Simulation summary

## O/Mo(110) (2×1), θ = 0.5 ML, threefold-hollow adsorption, one impact of a neutral 50 eV Ar atom, incident along the normal, aimed at a point 0.1 Å from the highest Mo atom, on a line that passes 1.77 Å from O 1.1 Å above the top and 1.78 Å from O 1.1 Å above the top, slab at 0 K, at the moment of the greatest force on the projectile
r2SCAN molecular dynamics results
remark: one trajectory, not a mean
force acting on the projectile: 116.6 eV/Å
projectile distance to the closest molybdenum atom: 1.37 Å
projectile depth below the topmost host atom (negative if above): -1.28 Å
projectile kinetic energy: 7.69 eV